First-principles data

GGA-PBEsol run on W2Mo in I4/mmm finished: density of states within about 0.2 eV of the Fermi level = 0.521 states/eV per atom, mean Fermi velocity = 7.200 10⁵ m/s